DFT results

MgCd3Zn2O6 (space group P3m1); PET-MAD-S 1.6 (machine-learned potential); bulk modulus K 116 GPa
Pb4C3Ge (space group I-42m); DFT-PBEsol; bulk modulus K 74 GPa
AlIn3P2Sb2 (space group Cm); DFT-PBEsol; bulk modulus K 56 GPa
Ag2SnSTeSe (space group Cc); optPBE-vdW; bulk modulus K 39 GPa